Formula & System & Method & Remark & Energy change from the bare film (per pair of charges put on the faces, taking up HCl, negative if favorable) [eV] \\
\hline
free-standing (011) slab of polar orthorhombic (Pca21) Hf$_{0.5}$Zr$_{0.5}$O$_2$ with 8 cation layers & polar c axis, alternating Hf/Zr planes, Cl⁻ and H⁺ added to the positive and negative faces respectively, 1 of each per 37 Å² surface cell & PBEsol on r2SCAN+rVV10 geometries & not checked against measurements; the bare film is only metastable & -2.995 \\